DFT results

According to r²SCAN, Ca7Ge3N2 (C2/m) has a ΔH_f of -0.86 eV atom⁻¹.
According to r²SCAN+rVV10, In2AlP3 (I-4m2) has a ΔH_f of -0.46 eV atom⁻¹.
According to r²SCANh, Al2Ca3O6 (I4/mmm) has a ΔH_f of -3.27 eV atom⁻¹. When Al2Ca3O6 (Pa-3) is measured, the formation enthalpy is -861 kcal/mol, or -3.39 eV/atom (298 K).
At the r²SCAN level, MnCaF6 (R-3) shows a ΔH_f of -3.29 eV atom⁻¹.
According to r²SCAN, Ta3ZrC4 (R-3m) has a ΔH_f of -0.77 eV atom⁻¹.
At the r²SCAN+rVV10 level, Pd3SrO6 (Cmmm) shows a ΔH_f of -1.15 eV atom⁻¹.
At the r²SCAN+rVV10 level, Ti3GeO8 (Cmmm) shows a ΔH_f of -2.98 eV atom⁻¹.
According to r²SCAN+U, ScMnBi2O6 (C2/c) has a ΔH_f of -2.15 eV atom⁻¹.
According to r²SCAN, SrPt6As2 (Pa-3) has a ΔH_f of -0.55 eV atom⁻¹.
According to r²SCAN+U, α-VO5S has a ΔH_f of -1.91 eV atom⁻¹. Experiment gives VO5S (phase not stated) a formation enthalpy of -1309 kJ/mol (298 K).
According to r²SCAN+rVV10, ordered HgSe0.5S0.5 (P-4m2) has a ΔH_f of -0.21 eV atom⁻¹.
According to PBEsol, GeMoO4 (C2/m) has a ΔH_f of -1.85 eV atom⁻¹.
According to r²SCAN, Ba2GeAs2 (P2_1/c) has a ΔH_f of -1.10 eV atom⁻¹.
According to r²SCAN, TiScGe4 (Amm2) has a ΔH_f of -0.49 eV atom⁻¹.
At the r²SCAN level, Fe5Co6Ge (Immm) shows a ΔH_f of -0.21 eV atom⁻¹.
According to r²SCAN, GaPt6Nb (Fm-3m) has a ΔH_f of -0.55 eV atom⁻¹.
According to r²SCAN, VMgB4 (P6/mmm) has a ΔH_f of -0.49 eV atom⁻¹.
At the r²SCAN level, Sr2OTe (P4/nmm) shows a ΔH_f of -2.25 eV atom⁻¹.
At the r²SCAN level, InLiS2 (Pna2_1) shows a ΔH_f of -1.14 eV atom⁻¹.
According to r²SCAN, scheelite VScO4 has a ΔH_f of -3.11 eV atom⁻¹.
According to r²SCAN, BaCuGa (P213) has a ΔH_f of -0.34 eV atom⁻¹.
According to HSE06+D3, Ga2CdS4 (I-4) has a ΔH_f of -0.83 eV atom⁻¹.
According to r²SCAN, Ni6WV (P4/mmm) has a ΔH_f of -0.13 eV atom⁻¹.
At the r²SCAN level, In2Te2S (Cc) shows a ΔH_f of -0.53 eV atom⁻¹.
According to r²SCAN, Ta2Rh3Ge (P63/mmc) has a ΔH_f of -0.44 eV atom⁻¹.
At the r²SCAN level, InPd4Mn2Sb (R-3m) shows a ΔH_f of -0.51 eV atom⁻¹.
At the vdW-DF-cx level, Pd5Sr (P6/mmm) shows a ΔH_f of -0.35 eV atom⁻¹.
At the r²SCAN+rVV10 level, InGe2Sb (I-42d) shows a ΔH_f of 0.08 eV atom⁻¹.
According to r²SCAN, Cu2SiO3 (Cmc2_1) has a ΔH_f of -1.62 eV atom⁻¹.
According to r²SCAN, La5Ge5Si2 (C2/m) has a ΔH_f of -0.83 eV atom⁻¹.
At the rev-vdW-DF2 level, Bi2GeTe4 (R-3m) shows a ΔH_f of -0.18 eV atom⁻¹. In experiments on it, the formation enthalpy is -114 kJ/mol.
At the r²SCAN level, Al2Cu2Se3S (C2) shows a ΔH_f of -0.80 eV atom⁻¹.